{"compound": "Bi5TiNbWO15", "space_group": "C2", "method": "r2SCAN", "hole mass (along c) [m_e]": 1.6, "hole mass (along b) [m_e]": 4.4}
{"compound": "K2MnZr3S8", "space_group": "R3m", "method": "r2SCAN+rVV10 shifted to the HSE06 gap", "refractive index at 589 nm (across c)": 2.86, "refractive index at 589 nm (along c)": 2.29}